Simulation summary

Calculations on an O atom (bonded to 1 In, 1 Ga and 2 Zn; 3.92 Å from the defect) at an O vacancy holding one H (charge +1; as H on metal; the missing O was bonded to 2 In, 1 Ga and 1 Zn; nearest metals In at 2.0 Å, Zn at 2.2 Å, In at 2.8 Å, Ga at 3.3 Å and Ga at 3.5 Å) in InGaZnO4 (amorphous, quench rate = 270 K/ps) with HSE06 on r²SCAN geometries (remark: such values missed their lab check; a learned potential made the glass; includes a lasting rearrangement of the glass) yield a ¹⁷O NMR quadrupolar coupling parameter C_Q of 4.02 MHz.